{"compound": "super-Cmcm InSb", "system": "S(Sb) defect (6-fold site), 1-in-12 replacement", "method": "DFT-r2SCAN", "electronic density of states near the Fermi level (within about 0.4 eV) [states/eV per atom]": 0.382}
{"compound": "hexagonal V2MoB6", "space_group": "P6/mmm", "method": "r2SCAN-L", "electronic density of states near the Fermi level (within about 0.4 eV) [states/eV per atom]": 0.440}
{"compound": "orthorhombic Sc6Te5BrS6", "space_group": "Imm2", "system": "dopant pair: middle", "method": "r2SCAN+D3(BJ)-ATM", "electronic density of states near the Fermi level (within about 0.4 eV) [states/eV per atom]": 0.321}
{"compound": "orthorhombic IrPdCoNiSi2", "space_group": "Pmm2", "method": "OFR2", "electronic density of states near the Fermi level (within about 0.4 eV) [states/eV per atom]": 0.722}